Crystal; Symmetry; Case; Functional; Remark; Result
intermetallic CoMn; P4/mmm; -; DFT-PBEsol; doubtful: it relaxed to a cell whose proportions differ from the given one's by over 8%; volume per atom 10.2 Å³/atom
intermetallic TiAu3; Pm-3m; -; DFT-PBEsol; -; lowest ω_opt(Γ) (< 0 if imaginary) 59.07 cm^-1
K3Ta2BiO9; P-3m1; -; DFT-PBEsol; -; "lowest ω_opt(Γ) (< 0 if imaginary) 130.3 cm^-1; relative permittivity ε_r (electronic contribution, averaged over directions) 5.537; long-wavelength refractive index n_∞ averaged over polarisation directions 2.353; extraordinary minus ordinary refractive index -0.010"
aluminum germanide (Al2Ge); P63/mmc; -; r2SCAN+D3(BJ); -; lowest ω_opt(Γ) (< 0 if imaginary) 50.40 cm^-1
PbGe4C; I-4m2; at 3 GPa; DFT-HSE06; -; volume per atom 20.5 Å³/atom
Cd2Zn4S5Se; R3m; -; PET-MAD-S 1.6 (machine-learned potential); -; "Voigt–Reuss–Hill shear modulus 24.96 GPa; Hill Young's modulus E_H 66.49 GPa; C11 99.32 GPa; C12 49.15 GPa; C13 43.34 GPa; C33 124.7 GPa"
intermetallic Sc6Co2Ni3Pt; I4mm; -; PET-OMat-S (machine-learned potential); -; formation energy per atom -0.58 eV atom⁻¹
intermetallic Hf2NbAl; P4/mmm; -; SCAN; -; calculated band-gap energy 0.00 eV